Q: What does HISS give for N on O's site in amorphous InGaZnO4 (at an O site originally bonded to Zn at 1.91 Å, In at 2.09 Å, In at 2.18 Å, In at 2.27 Å) (remark: a learned potential made the glass; not checked against measurements, and a related check on crystals missed; one site in one model)?
A: The energy of reaction of ½N2 with the oxygen vacancy of charge 0 to give a filled site of charge -1 (Fermi level at the bottom of the conduction band, negative if energetically favourable) is -0.48 eV and the energy of reaction of ½N2 with the oxygen vacancy of charge +2 to give a filled site of charge -1 (Fermi level at the bottom of the conduction band, negative if energetically favourable) is -2.47 eV.